Within HSE06, the (110) surface of CuCo4GaS8 (space group F-43m) (ending in CuCo2GaS4 over 2 S, from the bulk band edges) is found to have an ionization energy of 5.8 eV.
orthorhombic SbN$_2$F$_5$ (010) (space group Immm, #71) (outermost layer 2 F, subsurface N, from the bulk band edges) was studied in r²SCAN+rVV10, where its ionization energy equals 10.9 eV.
Within r2SCAN, stillwellite-type barium borophosphate (21$\bar{3}$0) (outermost layer O, subsurface a half layer of O, BaP (out of Ba$_2$BP$_2$O$_2$), O (out of 3 O), O (out of BO$_2$), O, a half layer of O, BaBP (out of Ba$_2$BP$_2$O$_2$), BO$_2$, O, 3 O, O, BO (out of BO$_2$) and BaP, from the bulk band edges) is found to have an ionization energy of 7.0 eV.
K2NiF4-type dicalcium silicate (110) (outermost layer a half layer of O, subsurface Ca$_2$SiO$_2$, from the bulk band edges) was studied in HSE06, where its ionization energy equals 7.0 eV.
Within HSE06, arsenopyrite-type rhodium diphosphide (010) (outermost layer P, subsurface Rh, from the bulk band edges) is found to have an ionization energy of 5.8 eV.
cubic NiSi$_{64}$ (111) (space group P$\bar{4}$3m, #215) (outermost layer 16 Si, subsurface 16 Si and Ni, from the bulk band edges) was studied in HSE06, where its ionization energy equals 5.2 eV.
trigonal SrGaGeH (10$\bar{1}$0) (space group P3m1, #156) (outermost layer GaH, subsurface Ge, from the bulk band edges) was studied in HSE06, where its ionization energy equals 5.2 eV.
Within r2SCAN, the (10-10) surface of NaTb(SO4)2·H2O (space group P3121) (ending in O over 3 O, from the bulk band edges) (remark: 4f levels left out) is found to have an ionization energy of 8.1 eV.
Within r2SCAN, the (10-10) surface of LiMg4Os2H13 (space group P63/mmc) (ending in half a plane of Mg4H6 over 4 H, from the bulk band edges) is found to have an ionization energy of 5.1 eV.
Within HSE06, monoclinic RbBiSiS$_4$ (10$\bar{2}$) (space group P2$_1$/c, #14) (outermost layer Bi, subsurface 2 S, from the bulk band edges) is found to have an ionization energy of 6.0 eV.
Within HSE06, monoclinic CrSb(PO$_4$)$_2$ (001) (space group P2$_1$/m, #11) (outermost layer O, subsurface P, from the bulk band edges) is found to have an ionization energy of 10.6 eV.
hexagonal cesium manganese iodide (10$\bar{1}$1) (space group P6$_3$/mmc, #194) (outermost layer a half layer of I, subsurface Mn, from the bulk band edges) was studied in r²SCAN+U+rVV10, where its ionization energy equals 6.7 eV.
Within HSE06, stannite copper cadmium germanium sulfide (110) (outermost layer a half layer of Cu, subsurface S, from the bulk band edges) is found to have an ionization energy of 6.2 eV.
orthorhombic sodium tetrafluoroaluminate (010) (space group Cmcm, #63) (outermost layer Na, subsurface 2 F, from the bulk band edges) was studied in r2SCAN, where its ionization energy equals 8.4 eV.
monoclinic SrCrF$_6$ (11$\bar{1}$) (space group C2/m, #12) (outermost layer 2 F, subsurface SrCrF$_2$, from the bulk band edges) was studied in HSE06, where its ionization energy equals 9.9 eV.
triclinic C$_{12}$H$_{12}$F$_4$O$_8$Zn (01$\bar{1}$) (space group P$\bar{1}$, #2) (outermost layer a half layer of H, subsurface H, from the bulk band edges) was studied in HSE06, where its ionization energy equals 6.6 eV.
Within HSE06, the (0001) surface of WMo2Se2S4 (space group P3m1) (ending in Se over Mo, Se, S and Mo, from the bulk band edges) is found to have an ionization energy of 5.5 eV.
orthorhombic Ba$_3$SiO (001) (space group Pnma, #62) (outermost layer 2 Ba, subsurface Ba, from the bulk band edges) was studied in r²SCAN+rVV10, where its ionization energy equals 1.9 eV.
The (10-2) surface of Na2Si2O5 (space group P21/c) (ending in O over O and Si, from the bulk band edges) was studied in r2SCAN, where its ionization energy equals 7.6 eV.
The (10-10) surface of ZnNiPdF6 (space group P-31c) (ending in half a plane of Pd2F4 over ZnNiF4, from the bulk band edges) was studied in HSE06, where its ionization energy equals 8.7 eV.
The (102) surface of BaCuTeF (space group P4/nmm) (ending in CuF over BaTe, from the bulk band edges) was studied in HSE06, where its ionization energy equals 4.1 eV.
Within r2SCAN, the (110) surface of pyrite-type GeN2 (space group Pa-3) (ending in N over Ge2N2, from the bulk band edges) is found to have an ionization energy of 6.0 eV.
orthorhombic manganese metasilicate (110) (space group Pbcn, #60) (outermost layer O, subsurface Mn, from the bulk band edges) was studied in HSE06, where its ionization energy equals 6.9 eV.
Within HSE06, tetragonal Ba$_2$ZnF$_6$ (101) (space group I4/mmm, #139) (outermost layer a half layer of F, subsurface Ba, from the bulk band edges) is found to have an ionization energy of 8.4 eV.
Within HSE06, the (01-15) surface of delafossite CuGaO2 (space group R-3m) (ending in half a plane of Cu over O, from the bulk band edges) is found to have an ionization energy of 5.3 eV.
orthorhombic Cd$_4$Te$_3$Se (100) (space group Pmm2, #25) (outermost layer Cd$_2$TeSe, subsurface Cd$_2$Te$_2$, from the bulk band edges) was studied in r²SCAN+rVV10, where its ionization energy equals 5.5 eV.
The (20-1) surface of Na2UTe2O10 (space group C2/m) (ending in O over Na, from the bulk band edges) was studied in r2SCAN, where its ionization energy equals 7.6 eV.
The (101) surface of KCN (space group Pmmn) (ending in CN over K, from the bulk band edges) was studied in r2SCAN, where its ionization energy equals 6.5 eV.
Tutton's salt Cs$_2$Mn(SO$_4$)$_2$·6H$_2$O (10$\bar{2}$) (outermost layer H, subsurface H and H, from the bulk band edges) was studied in HSE06, where its ionization energy equals 5.9 eV.
Within HSE06, monoclinic BiCrO$_4$F (110) (space group C2/m, #12) (outermost layer F, subsurface O, from the bulk band edges) is found to have an ionization energy of 8.8 eV.
triclinic AuSeO$_3$ (010) (space group P$\bar{1}$, #2) (outermost layer Se, subsurface O, from the bulk band edges) was studied in r²SCAN+rVV10, where its ionization energy equals 6.2 eV.
Within HSE06, orthorhombic Mg$_3$WN$_4$ (110) (space group Pmn2$_1$, #31) (outermost layer Mg, subsurface N and Mg, from the bulk band edges) is found to have an ionization energy of 5.4 eV.